Simulation summary

We ran HSE06 on trigonal NbMo2Se2Te4 in P3m1 and found that its density of states within about 0.2 eV of the Fermi energy is 0.397 states/eV per atom.